Calculations on a surface Al atom (bonded to 3 O, and to N of the adsorbate; 0.3 Å above the adsorbate-free surface's top heavy atom) beside intact adsorbed HNMe2 on clean (0001) face of Al2O3 in the alpha phase (adsorption density 0.73 nm⁻²) with PBEsol ΔSCF on r²SCAN+rVV10 geometries (remark: its calibration, in a metal, may not carry over) yield an Al 2p3/2 binding energy (referenced to the vacuum level of the adsorbate-free surface, calibrated to one measured line) of 78.10 eV.